First-principles data

1. VN (space group No. 187), Ag in solid solution, Δμi ≤ 0 and vacancy E_f ≥ 0 as the only bounds on the rich limits, no limits from other compounds: DFT (r2SCAN) (remark: this method missed its lab check; this route is in doubt) equilibrium activation energy of diffusion by V vacancies, from its most stable site (V-rich) 6.80 eV, equilibrium activation energy of diffusion by N vacancies, from its most stable site (V-rich) 5.98 eV, equilibrium activation energy of diffusion by V vacancies, from its most stable site (N-rich) 4.09 eV, equilibrium activation energy of diffusion by N vacancies, from its most stable site (N-rich) 14.11 eV